First-principles data

compound & space group & case & method & remark & result \\
\hline
Al-covered Ir(100) surface (atomic Al adlayer) & - & 1.19 nm² cell & rev-vdW-DF2 & - & work function at a coverage of 6.7 per nm² 3.72 eV; mean net charge per adsorbate from Bader analysis, coverage 6.7 per nm² 1.46 e; work function at a coverage of 8.4 per nm² 4.09 eV; mean net charge per adsorbate from Bader analysis, coverage 8.4 per nm² 1.40 e; work function at a coverage of 10.1 per nm² 4.42 eV; mean net charge per adsorbate from Bader analysis, coverage 10.1 per nm² 1.35 e \\
clean Mo(110) surface after uptake of 14.3 S atoms/nm² & - & 0.84 nm² cell & rev-vdW-DF2//r2SCAN+rVV10 & a rebuilt layer, which a real surface needn't reach; r2SCAN+rVV10 missed its lab check on level shifts & work function 5.50 eV; change in surface work function compared with the surface before modification 0.72 eV \\
SiH adsorbed on Ru(0001) & - & 1.02 nm² cell & rev-vdW-DF2 & - & work function at a coverage of 9.8 per nm² 4.31 eV; mean net charge per adsorbate from Bader analysis, coverage 9.8 per nm² 0.46 e; work function at a coverage of 11.8 per nm² 4.14 eV; mean net charge per adsorbate from Bader analysis, coverage 11.8 per nm² 0.47 e; work function at a coverage of 13.8 per nm² 3.93 eV; mean net charge per adsorbate from Bader analysis, coverage 13.8 per nm² 0.49 e \\
Cu & Fm-3m & free-standing 0.63 nm diameter [110] nanowire, 7 atoms per repeat & PBEsol on rescaled r2SCAN geometries & this method missed its lab check on elements' work functions & work function 4.58 eV \\